Computed values

fluorinated Y2O3(111) surface of the bixbyite phase at a F coverage of 3.1 nm⁻², top Y atom (originally bonded to 3 O and 3 F) carrying 1 NMe2 (the surface has 1 F fewer), periodic surface cell, 1.94 nm² in area | r²SCAN+rVV10 | Bader charge on Y 2.22 e | overall QTAIM (Bader) charge of the ligands -0.76 e | outward displacement of the Y atom 0.03 Å | shortest bond length between the Y atom and the surface 2.18 Å | number of surface bonds retained by the Y atom 5